{"formula": "ordered Cd0.5Zn0.5Te0.5Se0.5 (01-15) surface", "sg": "R3m, No. 160", "xc": "r2SCAN+rVV10", "remark": "may be polar", "surface energy γ [J/m2]": 0.61}
{"formula": "BiNb2Ta2Se", "sg": "Pmma, No. 51", "xc": "r²SCAN", "crystallographic density D_x [g/cm3]": 10.69, "energy relative to competing phases [meV/atom]": -2, "atomization energy per atom [eV per atom]": 5.93, "DOS(E_F) [per eV per atom]": 0.41}
{"formula": "La2Nb2C3", "sg": "P21/m", "xc": "r²SCAN", "crystallographic density D_x [g/cm3]": 6.37, "atomization energy per atom [eV per atom]": 6.62, "DOS(E_F) [per eV per atom]": 0.506}
{"formula": "La2SiC", "sg": "I-42d, No. 122", "xc": "r²SCAN", "magnetization M [Bohr magnetons per atom]": 0.00}
{"formula": "In14Cd9GeS32", "sg": "C2/m, No. 12", "xc": "r²SCAN", "E_f [eV per atom]": -0.77}
{"formula": "wurtzite AlN (10-10) surface", "sg": "P63mc, No. 186", "xc": "r2SCAN+rVV10", "ionization potential [eV]": 5.83, "lab value": "AlN (P63mc): ionisation energy 9.5 eV (air-exposed epitaxial film, unchanged after sputter and anneal, synchrotron ARUPS)"}
{"formula": "TiMnCu6Sb6F42", "sg": "R-3, No. 148", "xc": "r²SCAN", "E_f [eV per atom]": -2.35}
{"formula": "beta-MnO2", "sg": "P42/mnm", "case": "ion: H, by: interstitial, directions: 1", "xc": "r2SCAN+U (on a learned potential's structures, which DFT didn't relax again where its forces were small, with any size correction from that potential's own relaxations)", "lowest energy barrier for long-range migration of interstitial H [eV]": 0.68}
{"formula": "Sr3Lu(BO3)3", "sg": "R-3", "case": "site: Lu2", "xc": "r2SCAN+U ΔSCF", "ΔE_Stokes(Ce³⁺) [eV]": 0.29}
{"formula": "H6O13N4", "sg": "P21, No. 4", "xc": "r2SCAN+rVV10", "energy of the self-trapped hole level above the valence band maximum [eV]": 3.32, "self-trapping energy E_ST of a hole [eV]": 1.47}
{"formula": "Tl2ReTc3O16", "sg": "P1", "xc": "r2SCAN+rVV10", "rigidity modulus [GPa]": 12, "Young's modulus E [GPa]": 30}
{"formula": "PtRu2Ti2Te", "sg": "I4/mmm, No. 139", "xc": "r²SCAN", "rigidity modulus [GPa]": 25, "Young's modulus E [GPa]": 64}